ordered Ba₀.₅Ca₀.₅NbO₃ (space group P4/mmm) by GGA-PBEsol (remark: doubtful) => mean density of states in a window of roughly ±0.2 eV centred on EF 0.243 states/eV per atom
MoSeTe, isolated sheet, ε_biax = +2.4% in plane by GGA-PBEsol => total energy per atom referenced to zero strain 13.70 meV/atom, mean normal membrane stress (tension positive) 2.741 N/m
HfZrN2 (space group P-6m2), -1% biaxial strain in the (0001) plane by GGA-PBEsol => mean density of states in a window of roughly ±0.2 eV centred on EF 0.267 states/eV per atom, total energy per atom referenced to zero strain 4.617 meV/atom, half-trace of the in-plane stress tensor (compression negative) -6.279 GPa
Pt₃SSe₅ (space group R3) by GGA-PBE (remark: doubtful) => mean density of states in a window of roughly ±0.2 eV centred on EF 0.187 states/eV per atom